DFT results

crystal & symmetry & system & functional & remark & formation enthalpy [eV atom⁻¹] & expt. \\
\hline
BiSb2GaTe6 & Cm, #8 & - & BEEF-vdW & doubtful: it includes the strain energy of another functional's geometry & -0.14 & - \\
VW2Cr3 & P4/mmm & - & r²SCAN+rVV10 & doubtful: it includes the strain energy of another functional's geometry & 0.10 & - \\
intermetallic Ba4Rh2AuZn & P-6m2, #187 & - & DFT-LDA & doubtful: it includes the strain energy of another functional's geometry & -0.24 & - \\
Li2ZrO3 (lithium zirconium oxide) & Cmmm, #65 & - & DFT (r2SCAN) & - & -3.02 & Li2ZrO3 (C2/c): formation enthalpy = -1757.3 kJ/mol (298 K) \\
Sc5SbSe5 & C2/m, #12 & - & MACE-MPA-0 (machine-learned potential) & - & -1.54 & - \\
HfNbSe3Te & Pm, #6 & - & BEEF-vdW & - & -0.90 & - \\
intermetallic Ba2IrPdIn4 & Amm2, #38 & - & DFT (r2SCAN) & - & -0.59 & - \\
intermetallic Ru2Rh3Pt4 & C2/m, #12 & - & optB88-vdW & doubtful: it includes the strain energy of another functional's geometry & -0.01 & - \\
InRhF6 & C2/m & sheet, 1 layer & SCAN & doubtful: it includes the strain energy of another functional's geometry & -2.22 & - \\
SrPb4S5 (strontium lead sulfide) & Immm, #71 & - & DFT (PBEsol) & - & -0.88 & - \\
intermetallic Pt3CuNiAl3 & I4mm, #107 & - & PET-OMat-S (machine-learned potential) & - & -0.50 & - \\
intermetallic WMo2Cr & P4/mmm, #123 & - & WC & doubtful: it includes the strain energy of another functional's geometry & 0.06 & - \\